1. iron cobalt nickel boride (Fe₃Co₄NiB₄) in No. 8, Mn_{Fe} (next to 4 B, 5 Co, 3 Fe and 3 Ni), 1 in 9: optPBE-vdW (remark: doubtful: it includes the strain energy of another functional's geometry) substitutional energy -0.1 eV
2. Sr₂Al₃Sn intermetallic in No. 166, Ca_{Sr}, 1 in 8: PET-OMat-S (machine-learned potential) substitutional energy 0.0 eV
3. B11 TiAu, Ag_{Au}, 1 in 16: r2SCAN meta-GGA substitutional energy 0.8 eV
4. titanium molybdenum tantalum sulfide (TiMo₂TaS₈) in No. 187, Sb_{Mo}, 1 in 6: MACE-MPA-0 (machine-learned potential) (remark: doubtful: it includes the strain energy of another functional's geometry) substitutional energy 4.9 eV
5. chalcopyrite CdSnAs₂, Mg_{Cd}, 1 in 8: MACE-MPA-0 (machine-learned potential) substitutional energy -0.7 eV
6. Ti₂Pt₉In intermetallic in No. 123, vanadium at the Ti position, 1 in 4: DFT (PBEsol) substitutional energy 1.9 eV
7. zirconium silver selenide (Zr₂AgSe₄) in No. 141, Hf_{Zr}, 1 in 8: r2SCAN meta-GGA substitutional energy 0.2 eV
8. Ti3MoC3N in R3m, B substituting for C (site 1 of 3), 1 in 12: r2SCAN meta-GGA substitutional energy 0.2 eV
9. ε-FeSi in No. 198, Cu_{Si}, 1 in 16: optB88-vdW (remark: doubtful: it includes the strain energy of another functional's geometry) substitutional energy 2.0 eV
10. Sc₄BiTe₂Se in No. 10, I_{Se}, 1 in 4: r2SCAN meta-GGA substitutional energy 2.1 eV
11. Ir₃Co₄Ag intermetallic in No. 10, Fe_{Co} (site 1 of 3), 1 in 16: MACE-MPA-0 (machine-learned potential) substitutional energy -0.2 eV
12. Hf₄NiSn intermetallic in No. 124, Bi_{Sn}, 1 in 4: SevenNet-l3i5 (machine-learned potential) substitutional energy 0.8 eV
13. NiWO4 in P2/c, Ru substituting for Ni, 1 in 4: r2SCAN+rVV10 (remark: not the ground state) substitutional energy 1.8 eV
14. wurtzite GaP in P63mc, Cl substituting for P, 1 in 18: PET-OMat-S (machine-learned potential) substitutional energy 0.8 eV
15. zirconium silicide (Zr₅Si₃) in No. 162, Al_{Si}, 1 in 18: HSE06 hybrid DFT substitutional energy 1.3 eV
16. Mg7Ga4 in P-6m2, Sn substituting for Ga (11-fold site), 1 in 12: DFT (PBEsol) substitutional energy 0.0 eV